Calculated properties

Zr₅Cu₃Te₁₂ in P3̄m1, trigonal by DFT (r2SCAN) -> formation energy -0.81 eV per atom